First-principles data

A Pt_Co center (site 3 of 6) in Co6AgCu7 (Amm2) (x_Pt = 8.33%) was studied in GGA-PBEsol, where its electronic density of states near the Fermi level (within about 0.4 eV) equals 0.795 states/eV per atom, its spin polarisation in the vicinity of the Fermi level equals -54.77 %, its net spin magnetic moment per cell equals 17.36 Bohr magnetons and its largest on-site spin moment equals 1.639 Bohr magnetons.
Within DFT-LDA, Rh5Te8 (P-3m1) is found to have an electronic density of states near the Fermi level (within about 0.4 eV) of 0.584 states/eV per atom.
Within HSE, a v_Mg× center (next to 2 In and 10 Mg) in Mg7In (C2/m) (32 atoms per supercell) is found to have an electronic density of states near the Fermi level (within about 0.4 eV) of 0.366 states/eV per atom.
Within WC, a v_Au× center (next to 3 Bi and 5 Sb) in In3Au4Sb3Bi2 (Cm) (36 atoms per supercell) is found to have an electronic density of states near the Fermi level (within about 0.4 eV) of 0.405 states/eV per atom.
Mg6RhAg2 (P-3m1) was studied in r²SCAN, where its electronic density of states near the Fermi level (within about 0.4 eV) equals 0.340 states/eV per atom.
A Hf_Nb center (15-fold site) in Nb4Cu3 (Cmmm) (on 1 of 16 sublattice sites) was studied in r2SCAN+D3(BJ)-ATM+SOC, where its electronic density of states near the Fermi level (within about 0.4 eV) equals 0.850 states/eV per atom.
Ta2Si (I4/mcm) was studied in optPBE-vdW, where its electronic density of states near the Fermi level (within about 0.4 eV) equals 0.614 states/eV per atom.
CaMgSn6 (P4/mmm) was studied in HSEsol, where its electronic density of states near the Fermi level (within about 0.4 eV) equals 0.397 states/eV per atom.
Within mTASK, a v_Al× center (14-fold site) in CaMn4Al8 (Immm) (26 atoms per supercell) is found to have an electronic density of states near the Fermi level (within about 0.4 eV) of 0.454 states/eV per atom, a spin polarisation in the vicinity of the Fermi level of -44.30 %, a net spin magnetic moment per cell of 25.58 Bohr magnetons and a largest on-site spin moment of 3.486 Bohr magnetons.
An Au_Ag center (next to 2 Ag, 4 Cu, 2 In and 3 Sn) in Ag3Cu2InSn2 (Pm) (on 1 of 12 sublattice sites) was studied in optB88-vdW, where its electronic density of states near the Fermi level (within about 0.4 eV) equals 0.327 states/eV per atom.
A Mo_Ni× center (site 1 of 2) in D022 MoNi3 (36 atoms per supercell) was studied in r²SCAN, where its electronic density of states near the Fermi level (within about 0.4 eV) equals 0.781 states/eV per atom.
Within GGA-PBEsol, a H_i× center in Y6SnP2S3 (P-1) (36 atoms per supercell) is found to have an electronic density of states near the Fermi level (within about 0.4 eV) of 0.310 states/eV per atom.
Within BLYP, Al5N4As (Cm) is found to have an electronic density of states near the Fermi level (within about 0.4 eV) of 0.094 states/eV per atom.
LaCuZnGa2 (I-4m2) was studied in GGA-PBEsol, where its electronic density of states near the Fermi level (within about 0.4 eV) equals 0.437 states/eV per atom.
A B_i× center in AgAl5 (P3m1) (48 atoms per supercell) was studied in r2SCAN+SOC, where its electronic density of states near the Fermi level (within about 0.4 eV) equals 0.341 states/eV per atom.
A Re_Si center in Heusler Co2FeSi (on 1 of 8 sublattice sites) was studied in GGA-PBEsol, where its electronic density of states near the Fermi level (within about 0.4 eV) equals 0.876 states/eV per atom, its spin polarisation in the vicinity of the Fermi level equals -48.78 %, its net spin magnetic moment per cell equals 37.68 Bohr magnetons and its largest on-site spin moment equals 2.748 Bohr magnetons.